- zinc-blende indium(III) phosphide (F4̄3m), nitrogen substituting for phosphorus paired with the hydrogen interstitial, in its lowest form at each charge: HSE06 hydrostatic strain-induced shift in formation energy for charge state q = 0 at ΔV/V = -1.5% -43 meV, E_f(ε) − E_f(0) for charge state q = 0, biaxial strain ε = -2% in the (001) plane, most favorable orientation -71 meV, E_form(ε = -1%) − E_form(ε = 0), uniaxial σ ∥ [110], q = 0, lowest-energy orientation -49 meV, E_form(ε = +1%) − E_form(ε = 0), uniaxial σ ∥ [110], q = 0, lowest-energy orientation -26 meV